First-principles data

ScHfAg4 in P4/mmm, (110) surface, 9.9 Å film; r2SCAN; mean distance to the nearest neighbour: 2.860 Å; distance between the film's outermost nuclei: 7.705 Å; shortest distance between two atoms: 2.823 Å
trigonal tellurium, (0001) facet, 4.0 Å slab; PBEsol; mean distance to the nearest neighbour: 2.588 Å; distance between the film's outermost nuclei: 1.572 Å; shortest distance between two atoms: 2.588 Å